Relaxed structures from a DFT study of a regular Al-O bond near the interface of amorphous Al2O3 on SnO(001)

They can include metastable forms and reference structures, such as a clean host or a free molecule. Learned potentials proposed many of the starting structures, and made any amorphous part.

A reaction's end (Al50H2O124Sn48), relaxed in r2SCAN+rVV10:
224
Lattice="10.7281 0 0 0 10.7281 0 0 0 28.4067" pbc="T T T"
Sn 9.826 4.628 1.646
Sn 6.981 1.839 1.69
Sn 1.638 1.944 1.697
Sn 4.425 4.497 1.67
Sn 7.116 7.246 1.653
Sn 9.652 10.031 1.651
Sn 1.801 7.341 1.808
Sn 4.278 9.877 1.879
O 8.407 3.254 2.704
O 5.843 5.815 2.779
O 3.163 5.908 2.825
O 0.496 6.036 2.848
O 5.708 8.493 2.841
O 0.345 8.723 2.77
O 5.596 0.454 2.916
O 2.893 0.556 2.904
O 8.254 0.59 2.946
O 0.227 0.662 2.853
O 5.713 3.137 2.926
O 3.041 3.231 2.899
O 0.346 3.348 2.933
O 8.524 5.938 2.85
O 8.401 8.63 2.854
O 3.025 8.577 3.136
Sn 7.136 4.534 3.949
Sn 9.664 1.969 3.992
Sn 1.748 4.609 4.017
Sn 4.477 7.147 4.042
Sn 9.786 7.32 3.965
Sn 7.027 9.896 4.032
Sn 4.316 1.869 4.053
Sn 1.562 10.012 4.055
Sn 6.986 1.736 6.487
Sn 1.627 1.85 6.483
Sn 4.415 4.421 6.484
Sn 9.778 4.526 6.477
Sn 7.132 7.104 6.477
Sn 1.762 7.213 6.481
Sn 4.331 9.786 6.484
Sn 9.691 9.883 6.481
O 8.378 3.126 7.526
O 0.257 0.536 7.631
O 2.935 0.453 7.573
O 3.013 3.133 7.642
O 5.825 5.713 7.611
O 3.125 5.81 7.595
O 0.451 5.907 7.625
O 5.739 8.401 7.573
O 8.427 8.483 7.646
O 0.367 8.583 7.59
O 5.617 0.349 7.661
O 8.29 0.438 7.681
O 5.69 3.032 7.697
O 0.324 3.224 7.691
O 8.495 5.806 7.705
O 3.06 8.499 7.741
Sn 4.3 1.727 8.776
Sn 9.666 1.827 8.76
Sn 7.102 4.408 8.767
Sn 1.732 4.524 8.773
Sn 4.449 7.093 8.772
Sn 9.813 7.2 8.78
Sn 7.012 9.76 8.78
Sn 1.655 9.879 8.774
Sn 1.546 1.761 11.183
Sn 4.485 4.322 11.23
Sn 9.63 4.276 11.235
Sn 9.655 9.911 11.245
Sn 6.983 1.571 11.264
Sn 1.983 7.113 11.265
Sn 4.378 9.553 11.344
Sn 7.081 6.893 11.383
O 2.893 0.323 12.214
O 0.425 8.595 12.237
O 5.481 2.706 12.271
O 2.916 3.045 12.263
O 8.775 5.904 12.303
O 0.208 0.534 12.412
O 8.204 3.066 12.439
O 3.315 5.722 12.376
O 0.694 5.909 12.428
O 5.616 0.101 12.517
O 8.275 0.379 12.531
O 0.219 3.194 12.515
O 8.473 8.471 12.473
O 5.975 5.367 12.647
O 5.784 8.149 12.554
O 3.097 8.384 12.687
Sn 10.013 7.243 13.299
Sn 4.154 1.533 13.5
Sn 1.803 4.397 13.494
Sn 9.636 1.786 13.643
H 8.399 5.428 13.559
Sn 1.659 9.854 13.567
Sn 7.045 9.658 13.671
Sn 4.494 6.896 13.775
Sn 6.599 3.752 13.932
O 8.199 5.136 14.536
H 9.043 4.722 14.842
O 10.505 4.67 15.693
Al 10.47 6.695 15.895
O 1.563 6.371 16.063
O 3.186 8.91 16.421
Al 1.444 4.642 16.535
O 0.2 8.354 16.659
Al 1.972 7.836 16.949
O 2.689 3.621 17.037
O 9.076 6.233 17
Al 9.627 4.557 17.24
O 8.97 0.196 17.315
O 0.649 1.762 17.312
O 8.724 3.124 17.629
Al 9.965 9.445 17.639
Al 3.954 9.916 17.581
O 5.915 4.194 17.678
Al 2.28 2.14 17.815
O 3.475 0.833 17.896
Al 9.785 1.666 17.891
O 8.408 8.695 17.995
O 5.741 9.544 17.988
O 0.413 4.821 18.107
Al 7.42 10.358 18.196
Al 7.043 3.115 18.4
Al 8.455 7.015 18.444
O 4.463 6.815 18.503
O 6.787 1.372 18.716
O 1.815 7.232 18.655
Al 5.83 5.29 19.037
O 6.851 6.787 18.956
Al 5.615 8.048 18.992
O 3.148 9.445 19.108
O 0.07 9.563 19.216
Al 0.592 6.053 19.399
O 9.681 1.369 19.612
O 9.542 6.292 19.626
O 2.289 2.079 19.682
Al 3.324 6.289 19.705
Al 3.1 0.409 19.823
O 7.163 4.215 19.829
Al 1.67 8.709 19.937
O 7.76 10.257 19.987
O 1.979 5.155 20.233
O 4.653 5.275 20.448
Al 6.506 0.91 20.487
Al 9.618 10.209 20.457
O 4.642 0.714 20.666
O 5.756 8.536 20.723
Al 2.177 3.435 20.822
O 0.627 7.411 20.79
O 3.075 7.49 21.041
Al 10.063 2.154 21.091
O 1.97 10.132 21.093
O 9.013 8.592 21.313
O 6.321 2.425 21.446
Al 9.49 6.805 21.396
O 0.655 3.182 21.617
Al 7.323 4.013 21.598
Al 7.302 9.133 21.554
O 10.129 0.527 21.846
O 3.64 3.293 21.819
O 8.926 3.276 21.844
O 7.94 5.928 21.925
Al 4.532 8.052 21.927
Al 4.698 1.917 21.989
O 6.923 0.076 22.127
Al 1.567 6.551 22.084
Al 4.417 4.969 22.239
O 10.659 5.714 22.373
O 5.059 6.621 22.748
Al 2.165 9.613 22.753
Al 10.184 4.029 22.949
O 2.705 5.41 22.913
O 6.085 4.448 23.036
O 3.925 9.342 22.979
O 6.986 8.358 23.117
Al 6.799 6.463 23.169
O 1.561 7.975 23.233
Al 7.451 0.723 23.642
Al 10.565 0.694 23.559
O 4.457 1.197 23.579
O 1.43 0.012 23.858
O 10.558 2.413 23.946
O 9.015 0.065 24.147
O 7.355 2.383 24.145
O 9.178 4.517 24.358
Al 4.732 10.092 24.377
Al 2.719 4.934 24.641
Al 5.928 3.466 24.7
O 4.062 3.784 24.67
O 6.479 10.509 24.849
O 7.21 6.741 24.875
Al 1.507 7.56 24.937
Al 6.997 8.554 24.924
Al 3.799 1.943 25.12
O 1.133 4.409 25.206
O 5.197 8.513 25.27
Al 8.453 3.096 25.445
O 2.945 6.547 25.413
O 0.003 6.834 25.468
Al 0.552 2.653 25.594
O 2.16 1.948 25.725
Al 10.15 5.139 25.716
O 3.661 10.719 25.652
Al 1.747 0.113 25.828
O 1.476 9.025 25.816
O 5.359 2.144 25.914
O 7.048 4.132 25.926
Al 9.159 10.709 25.937
O 0.028 0.702 25.997
O 8.534 8.971 26.048
Al 4.377 7.303 26.3
O 8.085 1.294 26.446
Al 7.126 5.816 26.375
Al 6.381 0.848 26.459
O 9.918 3.433 26.468
Al 9.654 7.658 26.681
O 8.838 6.081 26.876
O 5.594 6.313 27.003
O 3.469 8.328 27.429
Al 3.944 10.081 27.409
Al 1.66 8.779 27.598
O 5.583 10.593 27.606
O 2.191 10.497 27.71
O 0.014 8.248 27.901

A reaction's end (Al50H2O124Sn48), relaxed in r2SCAN+rVV10:
224
Lattice="10.7281 0 0 0 10.7281 0 0 0 28.4067" pbc="T T T"
Sn 6.949 2.294 1.526
Sn 7.077 7.712 1.52
Sn 1.628 2.298 1.637
Sn 4.343 4.962 1.577
Sn 9.858 5.03 1.565
Sn 9.691 10.367 1.556
Sn 4.227 10.299 1.844
Sn 1.774 7.688 1.913
O 8.377 3.68 2.575
O 5.792 6.302 2.649
O 8.251 1.007 2.708
O 8.492 6.369 2.684
O 5.572 0.938 2.768
O 0.211 0.997 2.776
O 3 3.619 2.805
O 5.687 3.619 2.767
O 0.336 3.67 2.849
O 5.7 8.972 2.776
O 0.325 9.062 2.795
O 8.379 9.058 2.764
O 2.878 0.954 2.885
O 3.125 6.299 2.883
O 0.452 6.366 2.881
O 3.011 8.979 3.126
Sn 7.106 4.991 3.793
Sn 4.327 2.327 3.948
Sn 9.614 2.349 3.857
Sn 9.695 7.704 3.915
Sn 7.025 10.372 3.892
Sn 1.713 4.934 4.002
Sn 4.504 7.584 3.998
Sn 1.534 10.416 4.037
Sn 1.609 2.309 6.335
Sn 6.974 2.32 6.306
Sn 4.385 4.954 6.328
Sn 9.753 5.034 6.312
Sn 1.713 7.673 6.338
Sn 7.083 7.689 6.322
Sn 4.302 10.318 6.33
Sn 9.663 10.393 6.33
O 5.603 0.942 7.445
O 8.358 3.695 7.391
O 5.772 6.307 7.436
O 0.328 9.042 7.419
O 2.921 0.931 7.453
O 0.234 1.003 7.497
O 8.282 1.013 7.474
O 2.993 3.615 7.454
O 5.679 3.623 7.53
O 0.309 3.683 7.499
O 3.084 6.296 7.471
O 0.404 6.362 7.489
O 8.454 6.375 7.479
O 3.015 8.978 7.542
O 5.695 8.993 7.457
O 8.373 9.059 7.513
Sn 4.296 2.271 8.606
Sn 9.647 2.357 8.6
Sn 1.7 4.989 8.612
Sn 7.073 5 8.595
Sn 4.402 7.636 8.613
Sn 9.758 7.712 8.614
Sn 1.62 10.352 8.616
Sn 6.982 10.371 8.609
Sn 4.398 4.932 10.943
Sn 1.583 2.264 10.967
Sn 6.919 2.317 10.981
Sn 9.753 5.072 11.014
Sn 1.757 7.684 11.008
Sn 7.09 7.706 11.016
Sn 9.657 10.416 10.972
Sn 4.277 10.283 11.06
O 3.006 3.554 12.013
O 8.315 3.738 12.034
O 0.342 9.076 12.047
O 2.864 0.891 12.147
O 8.224 1.031 12.123
O 0.302 3.681 12.131
O 3.134 6.259 12.089
O 5.804 6.276 12.07
O 5.556 0.931 12.167
O 0.185 1.003 12.172
O 5.647 3.614 12.249
O 0.46 6.418 12.18
O 8.486 6.454 12.197
O 5.712 8.972 12.192
O 8.394 9.111 12.205
O 3.014 8.938 12.318
Sn 9.589 2.346 13.248
Sn 1.762 4.93 13.222
Sn 9.8 7.785 13.24
Sn 4.234 2.264 13.324
Sn 7.002 4.977 13.259
Sn 4.412 7.578 13.349
Sn 6.971 10.389 13.327
Sn 1.584 10.355 13.353
H 8.966 5.281 14.569
O 9.931 5.427 14.56
H 10.496 4.006 15.21
Al 10.385 6.483 15.926
O 0.021 3.55 16.045
O 1.376 5.888 16.256
O 3.151 8.444 16.555
O 0.207 8.013 16.731
Al 1.495 4.209 16.886
O 9.159 5.72 17.066
Al 1.93 7.384 17.071
O 2.753 3.187 17.291
Al 9.678 4.05 17.409
O 8.959 10.51 17.445
O 0.692 1.212 17.564
Al 3.948 9.451 17.697
O 8.729 2.667 17.811
O 5.906 3.742 17.816
Al 9.974 9.06 17.763
O 3.515 0.376 18.031
Al 2.316 1.669 17.991
O 8.435 8.236 18.027
Al 9.799 1.217 18.061
O 5.747 9.093 18.077
O 0.406 4.36 18.348
Al 7.412 9.923 18.299
Al 7.042 2.677 18.539
Al 8.481 6.562 18.503
O 4.465 6.377 18.628
O 6.782 0.933 18.836
O 1.796 6.811 18.775
O 6.868 6.351 19.005
Al 5.63 7.608 19.095
Al 5.84 4.859 19.154
O 3.175 8.997 19.242
O 0.068 9.141 19.342
Al 0.599 5.648 19.577
O 9.549 5.918 19.738
O 9.643 0.927 19.778
O 2.344 1.637 19.845
O 7.187 3.809 19.944
Al 3.355 5.869 19.861
Al 3.137 10.689 19.961
Al 1.679 8.293 20.057
O 7.767 9.791 20.074
O 2.012 4.748 20.37
Al 6.527 0.489 20.599
O 4.691 4.87 20.591
Al 9.636 9.808 20.599
O 4.673 0.283 20.798
O 5.775 8.099 20.824
Al 2.195 3.02 20.946
O 0.643 7.009 20.925
Al 10.069 1.743 21.233
O 3.091 7.08 21.175
O 1.984 9.715 21.204
O 6.337 2.02 21.545
Al 9.493 6.418 21.517
O 9.039 8.2 21.461
Al 7.318 8.723 21.65
O 0.655 2.795 21.706
Al 7.331 3.612 21.712
O 3.653 2.9 21.949
O 10.174 0.123 21.99
O 8.932 2.877 21.972
O 7.947 5.542 22.033
Al 4.715 1.524 22.085
Al 4.555 7.653 22.052
Al 1.582 6.162 22.23
O 6.986 10.411 22.215
Al 4.425 4.567 22.385
O 10.667 5.321 22.483
O 5.059 6.221 22.885
Al 2.183 9.219 22.869
Al 10.19 3.644 23.062
O 6.108 4.053 23.143
O 2.712 5.022 23.058
O 3.946 8.961 23.08
O 6.965 7.971 23.21
Al 6.804 6.075 23.275
O 1.58 7.588 23.367
Al 10.599 0.323 23.713
Al 7.479 0.356 23.731
O 4.487 0.823 23.678
O 10.595 2.059 24.049
O 1.476 10.372 23.96
O 7.379 2.011 24.258
O 9.03 10.426 24.252
O 9.197 4.146 24.479
Al 4.749 9.727 24.475
Al 5.952 3.092 24.807
O 4.093 3.428 24.779
Al 2.746 4.576 24.792
O 6.497 10.144 24.927
O 7.218 6.37 24.971
Al 6.999 8.185 25.016
Al 1.534 7.192 25.08
Al 3.824 1.577 25.212
O 1.155 4.061 25.353
O 5.207 8.152 25.368
Al 8.468 2.728 25.567
O 2.974 6.189 25.569
O 0.018 6.476 25.59
Al 0.575 2.305 25.703
O 3.695 10.38 25.748
O 2.182 1.599 25.799
Al 10.167 4.78 25.836
O 1.523 8.669 25.927
Al 1.776 10.489 25.909
O 0.044 0.342 26.035
O 5.38 1.778 26.016
O 7.059 3.772 26.035
Al 9.174 10.338 26.041
O 8.52 8.609 26.119
Al 6.41 0.476 26.531
O 8.111 0.933 26.548
Al 7.134 5.459 26.472
Al 4.396 6.988 26.45
O 9.933 3.07 26.59
Al 9.641 7.317 26.767
O 8.836 5.733 26.976
O 5.634 5.999 27.138
Al 3.955 9.794 27.518
O 3.508 8.04 27.576
Al 1.643 8.501 27.731
O 5.645 10.202 27.675
O 2.179 10.221 27.756
O 10.682 8.005 27.96

A reaction's end (Al50H2O124Sn48), relaxed in HSE06+D3(BJ):
224
Lattice="10.7281 0 0 0 10.7281 0 0 0 28.4067" pbc="T T T"
Sn 6.987 1.813 1.721
Sn 1.635 1.952 1.729
Sn 4.43 4.493 1.694
Sn 9.82 4.614 1.68
Sn 7.121 7.217 1.685
Sn 9.652 10.018 1.694
Sn 1.796 7.368 1.828
Sn 4.275 9.876 1.89
O 8.407 3.227 2.73
O 5.849 5.791 2.812
O 3.166 5.931 2.818
O 5.701 8.473 2.836
O 0.345 8.733 2.815
O 5.589 0.429 2.941
O 2.892 0.567 2.915
O 0.225 0.672 2.873
O 5.715 3.112 2.939
O 3.043 3.247 2.924
O 8.531 5.909 2.89
O 0.503 6.051 2.851
O 8.399 8.6 2.881
O 8.253 0.561 2.98
O 0.346 3.358 2.967
O 3.025 8.594 3.151
Sn 9.665 1.959 4.016
Sn 7.134 4.507 3.973
Sn 1.752 4.626 4.024
Sn 4.473 7.148 4.044
Sn 9.789 7.304 3.989
Sn 7.018 9.87 4.046
Sn 4.316 1.863 4.064
Sn 1.571 10.022 4.073
Sn 6.99 1.725 6.487
Sn 1.626 1.862 6.487
Sn 4.414 4.426 6.483
Sn 9.78 4.524 6.483
Sn 7.14 7.093 6.48
Sn 1.769 7.225 6.485
Sn 4.336 9.787 6.487
Sn 9.697 9.88 6.488
O 8.376 3.112 7.519
O 0.256 0.547 7.623
O 2.935 0.466 7.563
O 3.011 3.146 7.638
O 5.83 5.703 7.607
O 3.133 5.823 7.59
O 0.458 5.917 7.614
O 5.75 8.391 7.563
O 8.436 8.47 7.64
O 0.376 8.594 7.595
O 5.617 0.338 7.663
O 8.293 0.425 7.677
O 5.688 3.022 7.678
O 0.322 3.234 7.694
O 8.501 5.793 7.708
O 3.07 8.511 7.742
Sn 9.666 1.824 8.748
Sn 4.301 1.729 8.758
Sn 7.1 4.395 8.751
Sn 1.734 4.535 8.761
Sn 4.458 7.095 8.759
Sn 9.82 7.197 8.771
Sn 7.018 9.749 8.767
Sn 1.664 9.889 8.764
Sn 6.988 1.572 11.222
Sn 1.549 1.781 11.159
Sn 4.478 4.335 11.193
Sn 9.618 4.281 11.213
Sn 1.992 7.131 11.247
Sn 9.672 9.912 11.235
Sn 4.387 9.571 11.298
Sn 7.108 6.889 11.358
O 2.901 0.345 12.17
O 5.48 2.711 12.212
O 2.907 3.068 12.236
O 0.435 8.613 12.247
O 3.328 5.74 12.342
O 8.796 5.906 12.303
O 0.217 0.556 12.388
O 8.2 3.067 12.394
O 0.718 5.948 12.418
O 5.62 0.103 12.471
O 8.279 0.382 12.488
O 0.209 3.222 12.488
O 5.808 8.15 12.501
O 8.502 8.473 12.462
O 5.987 5.37 12.599
O 3.119 8.408 12.641
Sn 10.029 7.248 13.29
Sn 4.166 1.547 13.448
Sn 1.799 4.419 13.467
Sn 1.686 9.875 13.533
Sn 9.637 1.796 13.602
H 8.429 5.426 13.574
Sn 7.051 9.662 13.624
Sn 4.509 6.915 13.721
Sn 6.606 3.762 13.872
O 8.217 5.125 14.531
H 9.05 4.719 14.858
O 10.5 4.661 15.723
Al 10.46 6.69 15.903
O 1.549 6.372 16.084
O 3.169 8.906 16.452
Al 1.429 4.647 16.557
O 0.184 8.354 16.674
O 2.654 3.591 17.018
O 9.074 6.228 17.017
Al 1.951 7.837 16.968
O 8.959 0.19 17.344
Al 9.632 4.557 17.272
O 0.63 1.74 17.352
Al 3.942 9.905 17.609
O 8.728 3.129 17.678
O 5.911 4.181 17.715
Al 9.955 9.441 17.665
Al 2.259 2.128 17.829
O 3.454 0.82 17.915
Al 9.771 1.657 17.931
O 8.4 8.692 18.016
O 5.735 9.541 18.008
O 0.415 4.832 18.131
Al 7.415 10.354 18.226
Al 7.042 3.114 18.439
O 4.464 6.815 18.527
Al 8.453 7.013 18.457
O 6.789 1.37 18.746
O 1.813 7.238 18.673
O 6.849 6.78 18.962
Al 5.618 8.043 19.008
Al 5.824 5.288 19.058
O 3.146 9.445 19.134
O 0.062 9.559 19.236
Al 0.592 6.064 19.42
O 9.673 1.351 19.646
O 9.544 6.303 19.639
O 2.293 2.086 19.694
Al 3.322 6.299 19.725
Al 3.097 0.412 19.836
O 7.148 4.218 19.86
Al 1.667 8.713 19.952
O 7.754 10.251 20.009
O 1.978 5.165 20.25
Al 6.498 0.904 20.508
O 4.642 5.274 20.457
Al 9.616 10.207 20.477
O 4.636 0.723 20.677
O 5.758 8.53 20.733
Al 2.175 3.441 20.83
O 0.628 7.416 20.802
Al 10.064 2.139 21.118
O 3.076 7.493 21.057
O 1.969 10.132 21.102
O 9.008 8.589 21.327
Al 9.488 6.806 21.406
O 6.322 2.416 21.465
O 0.648 3.188 21.607
Al 7.32 4.006 21.619
Al 7.301 9.133 21.56
O 3.637 3.295 21.825
O 8.924 3.271 21.847
O 10.135 0.516 21.867
O 7.946 5.926 21.941
Al 4.537 8.05 21.936
Al 4.695 1.922 21.994
O 6.91 0.07 22.136
Al 1.571 6.549 22.085
Al 4.415 4.968 22.242
O 10.662 5.715 22.367
O 5.062 6.616 22.746
Al 2.167 9.602 22.754
Al 10.185 4.031 22.933
O 2.708 5.411 22.919
O 6.079 4.445 23.037
O 3.926 9.338 22.982
O 6.976 8.357 23.116
Al 6.797 6.469 23.163
O 1.568 7.967 23.236
Al 7.436 0.728 23.643
Al 10.564 0.686 23.583
O 4.458 1.198 23.578
O 1.431 0.001 23.852
O 10.564 2.414 23.926
O 8.997 0.069 24.135
O 7.351 2.385 24.147
O 9.185 4.513 24.347
Al 4.731 10.095 24.373
Al 2.724 4.933 24.641
Al 5.922 3.462 24.699
O 4.059 3.779 24.67
O 6.473 10.509 24.848
O 7.205 6.747 24.865
Al 1.518 7.552 24.935
Al 6.992 8.554 24.916
Al 3.797 1.939 25.114
O 1.139 4.409 25.201
O 5.197 8.519 25.271
Al 8.453 3.107 25.426
O 2.954 6.542 25.415
O 0.013 6.827 25.456
Al 0.554 2.659 25.565
O 3.66 10.723 25.643
O 2.154 1.941 25.709
Al 10.155 5.136 25.7
Al 1.744 0.107 25.808
O 1.489 9.018 25.805
O 0.017 0.687 25.945
O 5.355 2.147 25.91
O 7.048 4.138 25.912
Al 9.141 10.706 25.917
O 8.535 8.966 26.03
Al 4.382 7.308 26.3
O 8.076 1.28 26.448
O 9.92 3.427 26.446
Al 7.129 5.821 26.359
Al 6.371 0.848 26.454
Al 9.663 7.656 26.658
O 8.843 6.082 26.853
O 5.604 6.323 26.995
O 3.469 8.33 27.427
Al 3.934 10.083 27.395
Al 1.659 8.782 27.586
O 5.562 10.611 27.605
O 2.185 10.498 27.691
O 0.018 8.246 27.876

A reaction's end (Al50H2O124Sn48), relaxed in HSE06+D3(BJ):
224
Lattice="10.7281 0 0 0 10.7281 0 0 0 28.4067" pbc="T T T"
Sn 6.953 2.494 1.509
Sn 7.055 7.886 1.517
Sn 1.614 2.522 1.638
Sn 4.299 5.168 1.583
Sn 9.827 5.246 1.602
Sn 9.699 10.554 1.558
Sn 4.214 10.491 1.812
Sn 1.736 7.884 1.968
O 8.348 3.872 2.587
O 5.57 1.12 2.718
O 8.261 1.195 2.675
O 5.662 3.806 2.722
O 5.745 6.489 2.652
O 8.449 6.56 2.724
O 5.683 9.16 2.748
O 8.362 9.25 2.733
O 0.213 1.208 2.754
O 2.884 1.156 2.838
O 2.972 3.821 2.821
O 0.319 3.878 2.847
O 0.313 9.269 2.823
O 3.079 6.507 2.909
O 0.406 6.577 2.918
O 2.996 9.19 3.1
Sn 9.602 2.544 3.842
Sn 7.061 5.178 3.791
Sn 7.012 10.565 3.849
Sn 4.324 2.517 3.912
Sn 9.652 7.916 3.929
Sn 1.685 5.134 4.015
Sn 4.486 7.793 3.983
Sn 1.539 10.64 4.016
Sn 6.981 2.552 6.24
Sn 1.617 2.556 6.277
Sn 4.359 5.176 6.273
Sn 9.722 5.291 6.258
Sn 1.676 7.918 6.276
Sn 7.045 7.913 6.264
Sn 4.299 10.541 6.261
Sn 9.657 10.653 6.264
O 8.348 3.945 7.322
O 0.306 9.309 7.35
O 2.938 1.166 7.373
O 5.616 1.158 7.358
O 0.246 1.269 7.418
O 8.297 1.265 7.413
O 2.988 3.846 7.412
O 5.672 3.839 7.441
O 0.305 3.95 7.401
O 3.038 6.529 7.383
O 5.727 6.522 7.371
O 0.355 6.631 7.426
O 8.411 6.624 7.423
O 5.67 9.208 7.393
O 8.346 9.31 7.402
O 2.989 9.213 7.455
Sn 4.307 2.494 8.523
Sn 9.654 2.619 8.517
Sn 1.672 5.243 8.532
Sn 7.044 5.232 8.521
Sn 4.361 7.866 8.532
Sn 9.72 7.981 8.528
Sn 1.618 10.604 8.527
Sn 6.976 10.605 8.519
Sn 1.639 2.567 10.835
Sn 4.361 5.178 10.85
Sn 9.665 10.725 10.82
Sn 6.951 2.574 10.873
Sn 9.719 5.421 10.886
Sn 1.688 7.972 10.875
Sn 7.034 7.962 10.881
Sn 4.288 10.52 10.92
O 0.311 4.025 11.941
O 8.351 4.035 11.93
O 3.059 6.518 11.943
O 0.322 9.424 11.869
O 8.32 9.433 11.933
O 2.915 1.147 11.992
O 5.609 1.149 12.008
O 0.235 1.351 12.009
O 3.007 3.818 11.973
O 5.731 6.5 11.965
O 8.291 1.364 12.062
O 5.675 3.836 12.112
O 0.379 6.747 12.071
O 8.403 6.748 12.084
O 5.665 9.188 12.077
O 2.974 9.193 12.155
Sn 9.661 2.696 13.046
Sn 1.692 5.253 13.108
Sn 6.995 5.253 13.132
Sn 4.271 2.492 13.188
Sn 4.349 7.827 13.203
Sn 9.727 8.115 13.157
Sn 1.579 10.634 13.173
Sn 6.993 10.628 13.169
H 8.921 5.614 14.6
O 9.845 5.896 14.569
H 10.437 3.124 15.242
O 10.69 3.502 16.108
Al 10.452 6.201 16.141
O 1.446 5.663 16.38
O 3.179 8.242 16.641
O 0.233 7.778 16.832
Al 1.496 3.984 16.961
O 9.151 5.491 17.191
Al 1.978 7.177 17.163
O 2.741 2.937 17.302
Al 9.661 3.837 17.527
O 8.977 10.286 17.533
O 0.673 1.044 17.626
Al 3.969 9.245 17.779
O 8.728 2.445 17.899
O 5.9 3.528 17.913
Al 9.991 8.835 17.851
O 3.5 0.159 18.107
Al 2.306 1.451 18.056
O 8.454 8.021 18.122
Al 9.796 0.997 18.156
O 5.769 8.891 18.154
O 0.414 4.162 18.415
Al 7.433 9.71 18.386
Al 7.038 2.47 18.63
Al 8.486 6.356 18.61
O 4.478 6.179 18.703
O 6.798 0.724 18.915
O 1.82 6.616 18.865
O 6.873 6.149 19.089
Al 5.846 4.66 19.232
Al 5.639 7.409 19.172
O 3.209 8.791 19.324
O 0.09 8.943 19.419
Al 0.622 5.452 19.658
O 9.575 5.718 19.823
O 9.663 0.715 19.867
O 2.356 1.441 19.904
Al 3.37 5.684 19.94
O 7.2 3.618 20.015
Al 3.151 10.491 20.027
Al 1.706 8.095 20.132
O 7.787 9.591 20.152
O 2.034 4.55 20.425
Al 6.535 0.287 20.67
O 4.699 4.679 20.659
Al 9.663 9.612 20.681
O 4.684 0.104 20.855
O 5.792 7.909 20.889
Al 2.209 2.826 21.001
O 0.665 6.819 20.996
O 3.109 6.891 21.25
Al 10.089 1.536 21.318
O 2.005 9.522 21.26
O 9.056 8.005 21.532
O 6.357 1.824 21.601
Al 9.516 6.228 21.592
O 0.662 2.616 21.739
Al 7.336 8.536 21.708
Al 7.348 3.417 21.778
O 3.664 2.714 22.002
O 8.947 2.683 22.024
Al 4.732 1.347 22.132
O 7.972 5.352 22.1
Al 4.579 7.466 22.119
O 10.205 10.651 22.069
Al 1.603 5.981 22.3
O 6.99 10.218 22.272
Al 4.436 4.378 22.446
O 10.691 5.135 22.54
O 5.077 6.028 22.939
Al 2.205 9.029 22.921
Al 10.205 3.462 23.098
O 2.732 4.842 23.119
O 3.966 8.78 23.129
O 6.119 3.863 23.186
Al 6.817 5.895 23.318
O 6.964 7.785 23.256
O 1.606 7.404 23.427
O 4.513 0.651 23.719
Al 10.616 0.139 23.802
Al 7.481 0.186 23.775
O 1.506 10.195 23.99
O 10.619 1.888 24.071
O 7.393 1.837 24.306
O 9.024 10.253 24.283
O 9.219 3.965 24.515
Al 4.766 9.556 24.514
O 4.113 3.256 24.822
Al 5.967 2.914 24.85
Al 2.772 4.408 24.851
O 7.222 6.195 25.007
O 6.506 9.97 24.965
Al 1.565 7.015 25.139
Al 7.002 8.006 25.055
Al 3.842 1.404 25.243
O 1.176 3.897 25.397
O 5.217 7.987 25.413
Al 8.483 2.562 25.602
O 3.001 6.016 25.634
O 0.043 6.301 25.626
Al 0.597 2.151 25.714
O 2.192 1.433 25.806
O 3.716 10.226 25.774
Al 10.183 4.609 25.866
Al 1.797 10.323 25.914
O 0.049 0.152 25.996
O 1.567 8.501 25.956
O 5.394 1.609 26.055
O 7.074 3.605 26.067
O 8.522 8.43 26.133
Al 9.171 10.156 26.063
Al 7.147 5.291 26.505
Al 4.413 6.843 26.517
Al 6.42 0.299 26.557
O 8.12 0.749 26.59
O 9.955 2.892 26.614
Al 9.654 7.15 26.777
O 8.854 5.563 26.988
O 5.665 5.856 27.185
Al 3.956 9.664 27.547
O 3.524 7.908 27.635
O 5.653 10.036 27.702
O 2.181 10.098 27.747
Al 1.638 8.386 27.764
O 10.675 7.89 27.945
